At the r²SCAN+rVV10 level, the band of the torsion of OH bonded to Si (one mode per cell) at the reacting site after the step Hf-O-H* + AlMe3 → Hf-O-AlMe2* + CH4 (earlier: HfCl4 binds at O-H and loses Cl as HCl, then H2O replaces the grafted group's Cl with OH, releasing HCl (three times)) on hydroxylated α-cristobalite SiO2(101) (single silanols, 4.9 OH/nm²) (computational cell 1.6 nm² in area) (remark: not checked against measurements; the product may have lower forms) shows a per-cell infrared absorption intensity for light polarized normal to the surface of 24 km/mol.